{"formula": "Ca3Hg2As2P2", "sg": "Cm", "xc": "LDA", "remark": "doubtful: it includes the strain energy of another functional's geometry", "energy of formation [eV per atom]": -0.76}